Calculated properties

substitutional Ga on an As site near the Al₂O₃/GaAs(001) interface with As-terminated GaAs, 6.5 Å into the GaAs from interface 2, the lower As-terminated (001) face of GaAs against Al2O3, at a site bonded to 4 Ga
functional: TASK
remark: one site in one model; the same calculation in HSE06 missed its lab check
thermodynamic charge-state transition energy (-1/-2) from the valence band top of GaAs: 0.74 eV

As on Ga's site near the interface of HfO2 on GaAs(110), 1.1 Å into the GaAs from interface 2, the lower (110) face of GaAs against HfO2, at a site bonded to 3 As + 1 O
functional: hybrid DFT (HSE06)
remark: one site in one model; one charge is only metastable; includes a wider rearrangement of the stack; the defect moves or rebonds away from this site; not converged with the cell's size; this method missed its lab check
thermodynamic charge-state transition energy (-2/-3) from the valence band top of GaAs: 1.46 eV
conduction band minimum of GaAs minus the (-2/-3) charge transition level: -0.22 eV
(-2/-3) charge transition level above the VBM of amorphous HfO₂: 4.58 eV
trap depth below the conduction band of amorphous HfO₂, -2/-3 transition: 0.98 eV
thermodynamic charge-state transition energy (-2/-4) from the valence band top of GaAs: 1.46 eV
conduction band minimum of GaAs minus the (-2/-4) charge transition level: -0.21 eV

V_As near the interface of coherently strained In₀.₅Ga₀.₅P on GaAs(001), 7.7 Å from interface 1 on the GaAs side, site with 4 Ga neighbors
functional: hybrid DFT (HSE06)
remark: one site in one model; a metastable level; the defect moves or rebonds away from this site; not converged with the cell's size; this method missed its lab check
thermodynamic charge-state transition energy (-1/-2) from the valence band top of GaAs: 1.18 eV
conduction band minimum of GaAs minus the (-1/-2) charge transition level: 0.07 eV
thermodynamic charge-state transition energy (-1/-2) from the valence band top of In₀.₅Ga₀.₅P: 1.53 eV
conduction band minimum of In₀.₅Ga₀.₅P minus the (-1/-2) charge transition level: 0.23 eV
thermodynamic charge-state transition energy (-2/-3) from the valence band top of GaAs: 0.72 eV
conduction band minimum of GaAs minus the (-2/-3) charge transition level: 0.53 eV